Simulation summary

1. V2Pt3 in Immm: DFT (r2SCAN) bulk modulus 227 GPa
2. ordered AuIn0.5Al0.5 in P2_1/m, neutral vacancy on the In sublattice: DFT (r2SCAN) change of the net moment by a vacancy 0.00 μB
3. Mg3RhSn in Cmcm: DFT (r2SCAN) density 5.02 g/cm³, energy above competing phases 4 meV/atom, cohesive energy 3.16 eV/atom, states at Fermi level 0.40 per eV per atom
4. SnSi2O6 in C2/c: DFT (r2SCAN) volume 12.1 Å³/atom
5. TiNb3C3 in Pm-3m: DFT (r2SCAN) volume 12.3 Å³/atom
6. V12RhGe3 in Fm-3: DFT (r2SCAN) (remark: the magnetic order is undecided) largest atomic moment 0.26 μB, magnetisation 0.00 T, size of the spin polarisation at Fermi level 0.00 %, lead of parallel spins over the best other order 0.0 meV per magnetic atom
7. Tl2Ru2O7 in Fd-3m, (210) surface: DFT (r2SCAN) surface energy 1.08 J/m2
8. Be8Cd7PbSn16P32 in P-4, (211) surface: DFT (r2SCAN) surface energy 0.79 J/m2
9. Ba4Ge2Te5Se3 in P1, (101) surface: r²SCAN+rVV10 surface energy 0.37 J/m2
10. DySCl in P21/c: G0W0@r²SCAN, before the exciton (remark: 4f levels left out) theoretical band gap by G0W0, before the exciton 4.42 eV
11. BaErCuS3 in Cmcm: DFT (r2SCAN) (remark: another defect is cheaper) energy of the cheapest swap of two unlike atoms 2.98 eV
12. Ba24Sr11GaO36 in Pm: r²SCAN0 (remark: the magnetic order is undecided) net moment 0.01 μB/atom
13. Pd5AlGe in P4/mmm, (100) surface: DFT (r2SCAN) adsorption energy of whole H2S in r2SCAN -0.75 eV
14. EuNiSi3 in I4mm: DFT (r2SCAN) largest atomic moment 6.66 μB, magnetisation 0.96 T, size of the spin polarisation at Fermi level 30 %, lead of parallel spins over the best other order 5 meV per magnetic atom
15. LiAg3Au3 in Cmmm, (151) surface: DFT (r2SCAN) surface energy 0.95 J/m2
16. TlPrTe2 in R-3m: r²SCANh density 6.68 g/cm³, energy above competing phases -50 meV/atom; vs experiment: density 6.76 g/cm³ (α-NaFeO2 type, X-ray density)
17. CoTi2S4 in C2/m, (31-1) surface: DFT (r2SCAN) surface energy 0.64 J/m2
18. Zr3SnO8 in P1, neutral vacancy on the Zr sublattice, Zr-rich chemical potentials: DFT (r2SCAN) defect formation energy 15.34 eV
19. La2Pd4Ga3 in Cmce: DFT (r2SCAN) net moment 0.00 μB/atom
20. Bi24OsSb7S48 in P1: r²SCAN+rVV10 (remark: the magnetic order is undecided) net moment 0.01 μB/atom
21. Ba8Bi15NbO48 in P312: DFT (r2SCAN) energy of formation -1.59 eV/atom
22. Nd3NS3 in Pnma: G0W0@r²SCAN (remark: 4f levels left out) theoretical band gap by G0W0 2.29 eV
23. Pd2Be in I4/mmm: DFT (r2SCAN) density 9.92 g/cm³, energy above competing phases -16 meV/atom, cohesive energy 4.50 eV/atom, states at Fermi level 0.30 per eV per atom
24. Y3Pd in Pnma: r²SCAN+rVV10 largest atomic moment 0.07 μB, magnetisation 0.07 T, size of the spin polarisation at Fermi level 8 %
25. Pd2Bi3Se in P-3m1: r²SCAN+rVV10 volume 24.9 Å³/atom
26. ThFe5Al7 in Imm2, (101) surface: DFT (r2SCAN) surface energy 1.82 J/m2
27. CaBi2Ta2O9 in Cmc2_1: hybrid DFT (HSE06) net moment 0.00 μB/atom
28. Sc2RhGa in P4/mmm: DFT (r2SCAN) energy of formation -0.85 eV/atom
29. Ba3InN in Pm-3m, spin polarization neglected: DFT (r2SCAN) energy of formation -0.50 eV/atom
30. Pb18TiSiO22 in I4: HSE06+D3 energy of formation -1.29 eV/atom
31. NiIrSi in Pnma: DFT (r2SCAN) volume 12.2 Å³/atom
32. ordered Ga0.2Al0.8Sb in Imm2, (010) surface, atoms: as cut: band alignment in G0W0 (on r²SCAN's bands) ionisation energy by G0W0 5.57 eV, electron affinity by G0W0 3.79 eV